Computed values

We ran r2SCAN on an O atom (bonded to 4 In; 2.88 Å from the defect) at an O vacancy (charge 0; the missing O was bonded to 4 In; nearest metals In at 1.7 Å, In at 2.2 Å, In at 2.3 Å, In at 2.6 Å and In at 3.8 Å) in amorphous-phase In2O3 (remark: not checked against measurements; a learned potential made the glass; it may ionize in a larger cell; includes a lasting rearrangement of the glass; with the core hole its sign may differ) and found that its initial-state contribution to the O 1s binding energy shift from the average over O atoms in the defect-free film is 0.63 eV and its change in the atom's initial-state O 1s binding energy on introducing the defect is 0.19 eV.
When an O atom (bonded to 3 In and 1 Ga; 3.56 Å from the defect) at interstitial H (charge +1; as a hydroxyl; nearest metals Ga at 2.5 Å, In at 2.6 Å, In at 2.7 Å, In at 2.8 Å and In at 2.8 Å) in a-In–Ga–Zn–O with cation ratio In:Ga:Zn = 3:2:1 is calculated with r2SCAN (remark: not checked against measurements; a learned potential made the glass; without the cell's charged background, about 0.2 eV higher per unit of positive charge; with the core hole its sign may differ), the initial-state contribution to the O 1s binding energy shift from the average over O atoms in the defect-free film is 0.13 eV and the change in the atom's initial-state O 1s binding energy on introducing the defect is 0.21 eV.